DFT results

When SrLa2Te3 in #164 is calculated with DFT-HSE06, the computed band gap with spin-orbit coupling is 0.00 eV. We ran DFT-HSE06 on ScInTe2 in #160 and found that its computed band gap with spin-orbit coupling is 0.00 eV.